DFT results

compound & space group & case & method & remark & ionisation energy [eV] \\
\hline
(11-20) TlCdSbBr$_{6}$ surface & P312, trigonal & 3.6 Å thick & HLE16 & - & 8.21 \\
Sn3Se3S & - & neutral Sn-on-Se antisite (2-fold site) in a sheet, 28-atom cell & WC & doubtful & 4.50 \\
(100) LuCuO$_{3}$ surface & Pnma, orthorhombic & 12.2 Å thick & r2SCAN meta-GGA & - & 6.22 \\
TiSn$_{2}$S$_{6}$ & - & free-standing 2D crystal & rev-vdW-DF2 & - & 6.92 \\